Computed values

With r²SCAN, we obtain for AmRu2P2 (I4/mmm) a shear modulus of 65 GPa and a Young's modulus of 158 GPa.
With r²SCAN+U, we obtain for the vanadium oxide V$_{2}$O$_{5}$ (P4/nmm) a magnetic moment of 0.00 μB per atom.
Calculations on the platinum copper antimonide Pt$_{5}$Cu$_{4}$Sb (P$\bar{1}$) with r²SCAN yield a magnetic moment of 0.00 μB per atom.
Calculations on LaVTeO6 (P-421m) with r²SCAN+rVV10 yield a volume of 14.1 Å³ per atom.
With HSE, we obtain for calcite-type AlBO3 (R-3c) a theoretical least direct gap of 8.09 eV, a density of 3.61 g/cm³ and an energy above competing phases of 26 meV/atom.
With DFT-LDA, we obtain for the zirconium iridium silicide Zr$_{4}$IrSi$_{4}$ (C2/m) (compare: mixture) a volume in LDA of 16.50 Å³ per atom and a formation energy in LDA of -1.065 eV per atom.
With GGA-PBE, we obtain for the platinum tin telluride PtSnTe (Pca2$_{1}$) a theoretical band gap of 0.00 eV.
Calculations on Ba$_{2}$CoSbO$_{6}$ (I4/mmm) with r²SCAN yield a theoretical least direct gap of 1.01 eV.
Calculations on NaBiTi2O6 (R3) with r²SCAN yield a volume of 11.8 Å³ per atom.
With r²SCAN+U, we obtain for Ni$_{2}$GaOF$_{5}$ (I4$_{1}$md) a volume of 10.9 Å³ per atom.
Calculations on the tantalum molybdenum nitride TaMoN (P4/nmm) with r²SCAN+rVV10 yield a magnetic moment of 0.00 μB per atom.
With optB86b-vdW, we obtain for SeOBrCl$_{3}$ (P1) a density of 2.92 g/cm³ and an energy above competing phases of 42 meV/atom.
Calculations on BaZrSe3 (Pnma) with r²SCAN yield a bulk modulus of 63 GPa.
Calculations on Cs2CaI2Cl2 (I4/mmm) with r²SCAN yield a volume of 41.2 Å³ per atom.
Calculations on GdCu (Pm-3m) with GGA-PBE yield a shear modulus of 32 GPa and a Young's modulus of 83 GPa.
Calculations on the rubidium palladium carbide Rb$_{2}$PdC$_{2}$ (P$\bar{3}$m1) with r²SCAN+rVV10 yield a magnetic moment of 0.00 μB per atom.
With r²SCAN, we obtain for LuFeAl$_{2}$ intermetallic (Cmcm) a largest atomic moment of 2.29 μB, a magnetisation of 0.35 T and a size of the spin polarisation at Fermi level of 41 %.
Calculations on the thorium vanadium germanide ThVGe (P4/nmm) with r²SCAN yield a density of 9.13 g/cm³, an energy above competing phases of 101 meV/atom, a cohesive energy of 5.34 eV/atom and a states at Fermi level of 0.76 per eV per atom.
Calculations on the rubidium bismuth iron oxide RbBiFe$_{2}$O$_{5}$ (Cmc2$_{1}$) with r²SCAN+rVV10 yield a theoretical least direct gap of 2.59 eV.
With r²SCAN, we obtain for the yttrium nickel iridium phosphide Y$_{2}$Ni$_{2}$Ir$_{2}$P$_{3}$ (I$\bar{4}$m2) a theoretical band gap of 0.00 eV.
Calculations on cubic RbNiF3 (Pm-3m) with G0W0 from HSE06 yield a least direct gap within one spin by G0W0 from HSE06 of 8.90 eV, a splitting of the conduction edge between the spins by G0W0 from HSE06 of 0.00 eV, a band gap by G0W0 from HSE06 of 8.88 eV and a splitting of the valence edge between the spins by G0W0 from HSE06 of 0.00 eV.
Calculations on the rubidium chromium fluoride Rb$_{3}$CrF$_{6}$ (Fm$\bar{3}$m) (double counting: following, kelvin: 600) with PBEsol+DMFT at 600 K yield a mean lasting moment of the Cr atoms by DMFT of 2.9 μB.
With r²SCAN+U, we obtain for PbMn19O20 (P1) a density of 4.78 g/cm³ and an energy above competing phases of 31 meV/atom.
Calculations on the sodium nickel zirconium fluoride NaNiZr$_{2}$F$_{11}$ (C2/m) with r²SCAN+U yield a magnetic moment of 0.00 μB per atom.